[PET-MAD-S 1.6 (machine-learned potential)] tetragonal SnPb4S3Se2 in I4/mmm, ε_[110] = -1%, uniaxial: strain energy per atom = 1.126 meV atom⁻¹, uniaxial stress (tension positive) = -1.292 GPa
[MACE-MPA-0 (machine-learned potential)] monoclinic Sn6Ni3CoY in Cm, -3% isotropic strain within the (001) plane: strain energy per atom = 14.48 meV atom⁻¹, average in-plane stress (tensile positive) = -3.968 GPa
[MACE-MPA-0 (machine-learned potential)] GdNi2P2 in I4/mmm, +0.8% uniaxial strain along [100]: strain energy per atom = 0.627 meV atom⁻¹, uniaxial stress (tension positive) = 1.753 GPa
[DFT (PBEsol)] tetragonal Hg3SeTe2 in I-4m2, shear strain of +1.2% between the [100] and [001] directions: strain energy per atom = 0.289 meV atom⁻¹, τ = 0.235 GPa
[r2SCAN meta-GGA] rhombohedral ordered CdSe0.8Te0.2 in R3m, +0.5% isotropic strain within the (11-20) plane: strain energy per atom = 0.239 meV atom⁻¹, average in-plane stress (tensile positive) = 0.375 GPa
[PET-MAD-S 1.6+D3(BJ) (machine-learned potential)] monoclinic ordered Mg0.6Zn0.3Hg0.1S0.2Te0.8 in Cm, +2% isotropic strain within the (100) plane: strain energy per atom = 5.410 meV atom⁻¹, average in-plane stress (tensile positive) = 1.273 GPa
[rigid-ion Morse (force field)] rhombohedral magnesium metagermanate in R3, -3.6% (0001) biaxial strain, out-of-plane dimension fixed: strain energy per atom = 45.41 meV atom⁻¹, average in-plane stress (tensile positive) = -22.71 GPa
[MACE-MPA-0 (machine-learned potential)] orthorhombic Mo3CAs in Cmcm, +1.5% (001) biaxial strain, out-of-plane dimension fixed: strain energy per atom = 7.461 meV atom⁻¹, average in-plane stress (tensile positive) = 5.761 GPa
[non-SCC DFTB (tight binding)] keatite (silicon dioxide), uniaxial [001] strain of +1.5%, laterally clamped: strain energy per atom = 0.279 meV atom⁻¹, uniaxial stress (tension positive) = 0.525 GPa
[r2SCAN meta-GGA] monoclinic zinc tungstate in P2/c, ε_[001] = +2%, uniaxial: strain energy per atom = 2.749 meV atom⁻¹, uniaxial stress (tension positive) = 4.149 GPa
[r²SCAN+D3(BJ)-ATM] SC16 gallium(III) arsenide, +2.4% (001) biaxial strain, out-of-plane dimension fixed: strain energy per atom = 12.23 meV atom⁻¹, average in-plane stress (tensile positive) = 3.738 GPa
[DFT (PBEsol)] monoclinic InCrTe4 in P2/m, uniaxial [010] strain of -4.5%, laterally clamped (remark: doubtful): strain energy per atom = 11.11 meV atom⁻¹
[SevenNet-0 (machine-learned potential)] HfZr2Rh3 in Immm, -0.5% biaxial strain in the (001) plane: strain energy per atom = 0.381 meV atom⁻¹, average in-plane stress (tensile positive) = -0.630 GPa
[MACE-MPA-0 (machine-learned potential)] rhombohedral Bi in R-3m, +1.5% shear strain between [1-100] and [11-20]: strain energy per atom = 0.343 meV atom⁻¹, τ = 0.202 GPa
[MACE-MPA-0 (machine-learned potential)] monoclinic carbon in C2/m, ε_[100] = +0.5%, uniaxial: strain energy per atom = 0.547 meV atom⁻¹, uniaxial stress (tension positive) = 5.683 GPa
[r²SCAN+D3(BJ)] Ga8TeSe4S3 in P3m1, -1.6% biaxial strain in the (0001) plane: strain energy per atom = 5.371 meV atom⁻¹, average in-plane stress (tensile positive) = -2.188 GPa